First-principles data

compound, system, functional, remark, reaction barrier from the adsorbed state [eV]
clean TiN (100) facet, "reaction [C4H9O3P]H* + Ru(EtCp)(dmpd) → [C4H9O3P]Ru(EtCp)* + Hdmpd (Ru(EtCp)(dmpd) = (2,4-dimethylpentadienyl)(ethylcyclopentadienyl)ruthenium) at a full inhibitor layer of butylphosphonic acid (bound by BuPO3H2 → PC4H10O3* + ½ H2; 5.6 per nm²), slab cell with a surface area of 1.78 nm²", r²SCAN+rVV10, "not checked against measurements; from a constrained structure, not a true saddle; its electronic state is in doubt", 8.76